Computed values

r²SCAN predicts that vanadium tungsten silicide (VW4Si3) (space group No. 140) has an excess of the states just below the Fermi level over those just above of 12 % and a density of states on the side that has fewer of 0.41 per eV per atom.
r²SCAN predicts that Na4CdNiO3 (space group P4/mmm) has a density of 3.88 g/cm³, an energy above competing phases of 137 meV/atom, a cohesive energy of 3.15 eV/atom and a states at Fermi level of 0.20 per eV per atom.
r²SCAN gives terbium manganese silicide (TbMnSi) (space group No. 129) a density of 6.90 g/cm³, an energy above competing phases of -15 meV/atom and a states at Fermi level of 0.40 per eV per atom.
r²SCAN predicts that intermetallic CoGa2 (space group No. 123) (remark: the magnetic order is undecided) has a magnetic moment of 0.05 μB/atom.
r2SCAN+DMFT at 600 K with a fixed double counting gives intermetallic Ti4Fe3Pd4Sn4 (space group No. 215) (double counting: fixed, bands: r2scan, kelvin: 600) a magnetic ions' share of the states at the poorer edge of the gap by DMFT, taken as 0 if there is no gap or a wide band sets it of 0.00 %.
r2SCAN+rVV10 gives Zn3HfS5 (space group Pnma) a formation energy of -1.23 eV/atom.
r²SCAN gives Al7C (space group R-3m) a formation energy of 0.07 eV/atom.
r2SCAN+rVV10 gives La2Te2O12S2 (space group No. 14) a theoretical band gap of 1.66 eV.
r²SCAN gives GeSi2O2 (space group No. 132) a volume of 17.7 Å³/atom.
r²SCAN predicts that AlGaScFeN4 (space group No. 8) has a formation energy of -1.13 eV/atom.
r²SCAN predicts that chromium tantalum nitride (CrTa3N6) (space group No. 2) has a density of 9.38 g/cm³ and a cohesive energy of 6.76 eV/atom.
r2SCAN+U predicts that inverse trirutile WV2O6 has a density of 6.61 g/cm³ and an energy above competing phases of -35 meV/atom. Measurements on it find a density of 6.64 g/cm³ (trirutile, powder, X-ray density).
derived from the RPA on formation and cohesion (on r2SCAN's orbitals) gives magnesium titanium sulfide (Mg2TiS4) (space group No. 65) a heat of formation per weight by the RPA of 4.743 kJ/g.
r²SCAN predicts that intermetallic Co2NiIr3 (space group No. 189) has a density of 16.21 g/cm³, an energy above competing phases of 21 meV/atom, a cohesive energy of 5.90 eV/atom and a states at Fermi level of 0.66 per eV per atom.
r2SCAN+U gives calcium cobalt oxide (Ca3Co2O5) (space group No. 166) a density of 4.44 g/cm³ and an energy above competing phases of 44 meV/atom.
PBEsol+DMFT at 300 K with a fixed double counting, paramagnetic predicts that lutetium cobalt carbide (LuCoC) (space group No. 131) (double counting: fixed, bands: pbesol, kelvin: 300) has a paramagnet's gap by DMFT of 0.0 eV, a mass enhancement by DMFT of 2.34, an electronic heat capacity coefficient γ by DMFT, per formula unit of 16.0 mJ/(mol K²), a paramagnet's largest lasting local moment along one axis by DMFT of 0.46 μB and a largest instantaneous local moment along one axis by DMFT of 1.53 μB.
PET-MAD, harmonic, on a structure that the potential relaxed and DFT didn't gives Ag3SbO3 (space group No. 162) a lowest optical phonon at Γ (negative if imaginary) by a learned potential of 33 cm⁻¹, a highest phonon at Γ without the LO shift by a learned potential of 664 cm⁻¹, a lowest phonon among the waves that double the cell (negative if imaginary) by a learned potential of 20 cm⁻¹, a most imaginary phonon (negative, or 0 if there is none) by a learned potential of 0 cm⁻¹, a top of the phonon spectrum by a learned potential of 666 cm⁻¹ and a mean phonon frequency by a learned potential of 275 cm⁻¹.
r²SCAN predicts that intermetallic Mn4IrPd3 (0 0 1) (space group No. 99) has a surface energy of 1.78 J/m2.
r²SCAN gives Mn2FeGa (space group I4/mmm) a bulk modulus of 98 GPa.
HSE06, with r2SCAN's spin-orbit correction gives Pb5SnO8 (space group P2/m) (light: 450, lifetime: 1, gap: HSE06, bands: semilocal) a theoretical band gap in the cell of 2.38 eV.
r2SCAN+U predicts that CsMnO2 (space group I41/amd) has a largest atomic moment of 3.35 μB, a magnetisation of 0.58 T, a size of the spin polarisation at Fermi level of 100 % and a lead of parallel spins over the best other order of 110 meV per magnetic atom.
r2SCAN+rVV10 predicts that Cu5Te2F (space group No. 1) has a formation energy of -0.37 eV/atom.
HSE06 gives hafnium zirconium oxide (Hf2ZrO6) (space group No. 136) a theoretical band gap of 5.52 eV.
r²SCAN predicts that the (100) surface of ZrNi4Ag (space group F-43m) (no spin) has a work function of 4.64 eV.
DD-RSH-CAM predicts that MgSiO3 (space group No. 194) has a theoretical band gap of 6.93 eV. Experiment gives MgSiO3 (enstatite, Pbca) a band gap of 8.8 eV (300 K, normal-incidence specular reflectance).
r²SCAN predicts that lanthanum oxide (La2O3) (space group No. 166) has a formation energy of -3.46 eV/atom. In experiments on La2O3 (A-type, P-3m1), the formation enthalpy is -1793.7 kJ/mol (298 K).
r²SCAN gives calcium manganese beryllium phosphide (CaMnBeP2) (space group No. 11) a magnetic moment of 0.00 μB/atom.
r2SCAN+rVV10 gives Mn2HTeBr (space group No. 107) a density of 4.91 g/cm³ and a cohesive energy of 3.13 eV/atom.
HSE06 with spin-orbit coupling gives zirconium platinum antimonide (Zr3Pt4Sb4) (space group No. 215) a theoretical band gap of 1.46 eV.
GW (G₀W₀@r2SCAN) predicts that TiK4SiF12 (space group No. 164) has a theoretical band gap of 9.66 eV.
HSE06 predicts that copper aluminum oxide (CuAl2O4) (space group No. 141) has a magnetic moment of 0.00 μB/atom.
r2SCAN+rVV10 gives defect chalcopyrite Ga2ZnSe4 a formation energy of -0.76 eV/atom.